First-principles data

[PET-MAD-S 1.6+D3(BJ) (machine-learned potential)] NaCuSe (P4/nmm), neutral Xe interstitial, 24-atom cell, from the pure elements: defect formation energy = 5.69 eV
[SevenNet-0 (machine-learned potential)] TiO2 (P6422), neutral Ti vacancy, 27-atom cell, O-rich: defect formation energy = 4.43 eV
[PET-OMat-S (machine-learned potential)] δ3-MoN, neutral native N interstitial, N-rich environment, 32 atoms per supercell: defect formation energy = 6.59 eV
[DFT-LDA] Cu2CdO4 (I4_1/amd), neutral Cu vacancy, 28-atom supercell, referenced to the pure elements: defect formation energy = 4.94 eV